[hybrid DFT (HSE06)] wurtzite manganese selenide: heat of formation = -1.1 eV/atom; vs expt.: MnSe (Fm-3m): formation enthalpy -154.9 kJ/mol